DFT results

Calculations on Cl2 on the Si(100)-(2×1):H surface, one H on every dimer atom (molecular adsorbate, areal density 0.85 nm⁻²) with RPBE-D3//r2SCAN+rVV10 (remark: not checked against measurements; at best metastable, as a reacted form is lower in r2SCAN+rVV10) yield an E_ads (negative for stable adsorption) of -0.24 eV. Calculations on AlMe2(OiPr) adsorbed on bare Ge(100), with buckled dimers (p(2×2)) (molecular adsorbate, areal density 0.78 nm⁻²) with ωB97M-V//r2SCAN+rVV10 (remark: the same calculation in r2SCAN+rVV10 missed its lab check; counts from the monomer, though the vapour can be largely dimers) yield an E_ads (negative for stable adsorption) of -2.17 eV. Calculations on C2H6 on Ru(0001) with one hcp-hollow O per four surface Ru atoms in a (2×2) arrangement (molecular adsorbate, areal density 0.99 nm⁻²) with RPBE (remark: not checked against measurements) yield an E_ads (negative for stable adsorption) of -0.02 eV. With ωB97M-V//r2SCAN+rVV10, we obtain for GaMe3 adsorbed on β-Si3N4(0001) with 6.0 F and 6.0 NH per nm² (molecular adsorbate, areal density 0.67 nm⁻²) (remark: not checked against measurements) an E_ads (negative for stable adsorption) of -0.57 eV. Calculations on Hf(NMe2)4 adsorbed on fluorinated β-Ga2O3(010), with 2.9 terminal F and 8.7 bridging F per nm² (molecular adsorbate, areal density 0.73 nm⁻²) with rev-vdW-DF2//r2SCAN+rVV10 (remark: not checked against measurements; the surface is metastable, as it has a lower form; a bond of the surface opens) yield an E_ads (negative for stable adsorption) of -3.36 eV. With ωB97M-V//r2SCAN+rVV10, we obtain for ZnEt2 adsorbed on amorphous Al2O3 with 7.2 F per nm² (molecular adsorbate, areal density 0.45 nm⁻²) (remark: not checked against measurements; one small patch, and a learned potential made the glass; the surface is metastable, as it has a lower form; at best metastable, as a reacted form is lower in r2SCAN+rVV10; a bond of the surface opens) an E_ads (negative for stable adsorption) of -1.06 eV. With HSE06-D3//r2SCAN+rVV10, we obtain for EtCOOH adsorbed on bare anatase TiO2(101) (molecular adsorbate, areal density 0.86 nm⁻²) an E_ads (negative for stable adsorption) of -1.43 eV. With r2SCAN+rVV10//rev-vdW-DF2, we obtain for CoCp(CO)2 adsorbed on Al/Co-terminated CoAl(110) (remark: the same calculation in rev-vdW-DF2 missed its lab check; the program warned about an electronic state; the slab's lower magnetic state isn't used) an adsorption energy (negative values indicate binding) of -3.22 eV and a formation energy w.r.t. Co(s) + CH4(g) + H2O(g) + H2(g) of 8.00 eV.